Calculated properties

crystal; space group; system; method; remark; conductance per unit width in the ballistic limit (Fermi energy shifted by -0.2 eV) [G₀/nm]; conductance per unit width in the ballistic limit (Fermi energy shifted by -0.1 eV) [G₀/nm]; conductance per unit width in the ballistic limit (Fermi energy shifted by +0.1 eV) [G₀/nm]; conductance per unit width in the ballistic limit (Fermi energy shifted by +0.2 eV) [G₀/nm]
Ir; Fm-3m; free-standing 0.68 nm thick (110) film, 5 atomic layers, with 9.5 H atoms/nm² adsorbed in an ordered layer on the top face, 300 K, current along [1-10]; PBEsol on rescaled r2SCAN geometries; "not checked against measurements; functionals differ widely on its moments"; 12.1; 15.1; 13.6; 13.4
Mo; Im-3m; free-standing 3.94 nm thick (100) film, 25 atomic layers, 300 K, current along [001]; r2SCAN meta-GGA; not checked against measurements; 41.1; 42.4; 41.2; 43.6